{"compound": "SiH₃SiHSiH₃ adsorbed on the Co/Si-terminated (100) surface of CoSi at an acetylacetonate precoverage of 2.6 nm⁻²", "system": "1.56 nm² cell, acac: acetylacetonate", "method": "optB88-vdW//rev-vdW-DF2", "remark": "the same calculation in rev-vdW-DF2 missed its lab check on clean surfaces", "formation energy referenced to gas-phase SiH₄ and H₂ [eV]": -1.02}
{"compound": "ordered In₀.₂₅Al₀.₇₅As", "space_group": "P4̄3m", "system": "zinc incorporated on the aluminum sublattice (Zn_Al), an ordered alloy", "method": "r2SCAN", "unpaired electron number in the q = 0 state": 1, "unpaired electron number in the q = -1 state": 0.0, "on-site magnetic moment of Zn in the 0 charge state, integrated over the PAW sphere [μB]": 0.03}
{"compound": "amorphous Ga-Zn oxide (Ga:Zn = 2:1)", "system": "Ga atom (bonded to 4 O; 3.34 Å from the defect) at an O vacancy holding one H (charge -1; as H on metal; the missing O was bonded to 2 Ga and 2 Zn; nearest metals Ga at 1.8 Å, Zn at 2.1 Å, Zn at 2.1 Å, Ga at 2.4 Å and Ga at 3.3 Å)", "method": "LAK on r2SCAN geometries", "remark": "such values missed their lab check; a learned potential made the glass; metals trap two of the electrons; includes a lasting rearrangement of the glass", "gallium-71 quadrupolar coupling C_Q [MHz]": 22.0}
{"compound": "zinc-blende GaAs", "space_group": "F-43m", "system": "Cu on Ga's site next to interstitial Li, charge -1, C3v symmetry, atom: the defect's Li, with 1 Cu, 3 Ga and 6 As as neighbours", "method": "r2SCAN", "largest principal self-force constant with all other atoms frozen [eV/Å²]": 3.33, "on-site force constant along the intermediate principal axis (all other atoms fixed) [eV/Å²]": 2.56, "lowest eigenvalue of the single-atom Hessian (all other atoms frozen) [eV/Å²]": 2.55}
{"compound": "monoclinic (P21/c) HfO2 with Al on 6.25% of the cation sites and Mo on 3.12% of the cation sites", "system": "stress-free, one quasi-random Hf29Al2MoO64 cell", "method": "HSE06", "remark": "not checked against measurements", "short lattice constant of the pseudocubic cell [angstrom]": 5.100, "pseudocubic lattice parameter bpc, with apc ≤ bpc ≤ cpc [angstrom]": 5.124, "long-axis lattice parameter of the pseudocubic cell [angstrom]": 5.313}
{"compound": "non-crystalline Ga-Zn oxide of metal composition Ga:Zn = 5:1", "system": "Ga atom (bonded to 5 O; 3.23 Å from the defect) at an O vacancy with one H 2.2 Å away (charge -1; as H on metal; the missing O was bonded to 2 Ga and 1 Zn; the metals nearest to the vacant site are Ga at 1.4 Å, Ga at 1.6 Å, Zn at 2.4 Å, Ga at 2.7 Å and Zn at 3.1 Å)", "method": "r2SCAN", "remark": "such values missed their lab check; a learned potential made the glass; metals trap two of the electrons", "gallium-71 quadrupolar coupling C_Q [MHz]": 14.0, "quadrupolar asymmetry parameter ηQ": 0.29}
{"compound": "near-interfacial V_O defect with one N atom added, a-ZrO₂ on a-Al₂O₃", "system": "0.1 Å into the amorphous Al2O3 from interface 1", "method": "HSE06", "remark": "one site in one model; the defect moves or rebonds away from this site; a lower structure may be missing; includes a wider rearrangement of the stack; not checked against measurements", "binding energy of N relative to a free N atom (positive if bound), Fermi level at midgap of amorphous ZrO₂ [eV]": 2.00}
{"compound": "diamond-cubic Ge", "system": "phosphorus-boron pair (P_Ge–B_Ge), at the measured lattice, charge 0, C3v symmetry, atom: the defect's B, with 1 P and 3 Ge as neighbours", "method": "r2SCAN", "largest principal self-force constant with all other atoms frozen [eV/Å²]": 10.3, "on-site force constant along the intermediate principal axis (all other atoms fixed) [eV/Å²]": 10.3, "lowest eigenvalue of the single-atom Hessian (all other atoms frozen) [eV/Å²]": 9.12}